Compound & Functional & Result \\
\hline
O on the Pt(111)-supported Os monolayer with an interlayer of Au (slab strained by +5%) & PET-MAD (a learned potential) & adsorption energy of atomic oxygen at 1/4 monolayer coverage -5.30 eV; E$_{ads}$(O) from 1/4 to 1/2 ML -4.00 eV; differential O adsorption energy from 1/2 to 1 ML -2.98 eV; perpendicular O vibrational frequency at 1/4 ML 364 cm^-1 \\
a Σ5 twist (100) grain boundary in Cu, second form, with its tight atom taken out, in a 2-fold cell & r²SCAN & E$_{seg}$ per defect -0.277 eV; interfacial energy of the grain boundary 1.26 J m⁻²; GB excess volume 0.552 Å \\
Σ17(530) grain boundary in Cu with substitutional S at both the loose site and the tight site & PET-MAD (a learned potential) & E$_{seg}$ per defect -0.87 eV; GB excess volume 1.06 Å \\
Sb for Si in plane 2 (site 4, with 4 Si as neighbours) at a contact of amorphous Pt0.50Si0.50 on Si, sample 2 & PET-MAD (a learned potential, unrelaxed) & segregation energy E$_{seg}$ from the bulk -0.301 eV \\
sample 16 of the P-doped a-Ti$_{0.50}$(Si,Ge)0.50-on-Si$_{0.5}$Ge$_{0.5}$ contact (dopant on Ge site 4, plane 1, adjacent to 2 Ti and 3 Ge) & a tunnelling model on r2SCAN (VASP, relaxed) & common logarithm of the specific contact resistance ρ$_{c}$ in Ω·cm² -8.73 \\
Se for Ge in plane 1 (site 2, with 3 Ti, 2 Ge and 1 Si as neighbours) at a contact of amorphous Ti0.50(Si,Ge)0.50 on Si0.5Ge0.5, sample 2 & r2SCAN (VASP, relaxed) & segregation energy E$_{seg}$ from the bulk -2.50 eV; electron SBH shift 0.0276 eV; dopant-induced volume change 3.62 Å³ \\
a (11-23) grain boundary in Ru with Cl in hole 1 & PET-MAD (a learned potential) & E$_{seg}$ per defect -0.994 eV; interfacial energy of the grain boundary 1.05 J m⁻²; GB excess volume 0.756 Å \\
Σ9(114) tungsten grain boundary containing an interstitial sulfur impurity at position 1 & r2SCAN (VASP, on a learned potential's structure, coarse mesh) & E$_{seg}$ per defect -2.92 eV \\
a Σ5(210) grain boundary in Ir with S in hole 1 and S for its tight atom & LDA (SIESTA, on a learned potential's structure, single-ζ) & specific grain boundary resistance 1.422 fΩ m² \\
P for Si in plane 1 (site 1, with 4 Si as neighbours) at a contact of amorphous Zr0.50Si0.50 on Si, sample 3 & r²SCAN & dopant-induced volume change 0.776 Å³; energy remaining after the dopant is removed 0.031 eV; absolute residual volume change after dopant removal 0.74 Å³ \\
arsenic impurity occupying silicon site 3 in plane 3, surrounded by 4 Si, at an amorphous Co$_{0.50}$Si$_{0.50}$ contact on silicon (sample 2) & HSE06 with spin–orbit coupling & segregation energy E$_{seg}$ from the bulk -0.86 eV; electron SBH shift -0.748 eV \\
oxygen on Al_ML/Hf(0001) & PET-MAD (a learned potential) & adsorption energy of atomic oxygen at 1/4 monolayer coverage -5.61 eV; E$_{ads}$(O) from 1/4 to 1/2 ML -5.76 eV; differential O adsorption energy from 1/2 to 1 ML -5.99 eV; perpendicular O vibrational frequency at 1/4 ML 247 cm^-1 \\